Computed values

4H-SiC, point defect Cd_Si, 4H host, spin-1 center with charge 0 at the hexagonal silicon site, roughly Cs symmetric by PBEsol on HSE06 geometries → total spin population on the C atoms 1.69 electrons, total spin population on the Cd atoms 0.15 electrons, total spin population on the Si atoms 0.16 electrons